1. Si at the Σ11 (332)[1-10] symmetric tilt grain boundary in fcc Cu, substituting for Cu 1.4 Å from the boundary plane, one solute atom per 1.20 nm²: DFT-r2SCAN (remark: this method missed its lab check) segregation energy relative to a substitutional site in bulk Cu (negative = favorable segregation) -0.08 eV